Computed values

| formula | space group | case | theory | remark | result |
|---|---|---|---|---|---|
| NbNiCo2 | #123 | - | SOGGA11 | doubtful: it includes the strain energy of another functional's geometry | formation energy -0.2 eV per atom |
| CO2-III | Cmce | - | r2SCAN+D4 | - | hole mass (harmonic mean over directions) 2.720 m_e |
| In2Al2N3Sb | #160 | - | DFT-PBEsol | - | volume 16 Å³ per atom |
| Cu2AlBS4 | #1 | - | DFT-PBEsol | - | onset of strong absorption (10 per μm) 2.302 eV; reflectance at 589 nm 29.29 %; refractive index at 589 nm 3.330; extinction coefficient at 589 nm 0.293; refractive index at 193 nm 2.416; extinction coefficient at 193 nm 1.964 |
| Ni6SiGe | R-3m | +1.5% uniaxial strain along [0001] | DFT-r2SCAN | - | lattice constant a 4.933 Å; lattice constant c 24.61 Å; density 8.699 g/cm³; mean distance to the nearest neighbour 2.452 Å; shortest distance from Ni to its first shell of neighbours 2.447 Å; longest distance from Ni to its first shell of neighbours 2.541 Å |
| BaSnCuSe3 | #11 | biaxially strained by +2% in the (010) plane | DFT-PBEsol | - | volume 27 Å³ per atom |
| Cr2Ga2SeS5 | Cm | no spin | LMBJ | - | theoretical band gap 0.0 eV |
| Ti3VAl2N2 | #156 | - | DFT-PBEsol | - | theoretical band gap 0.0 eV |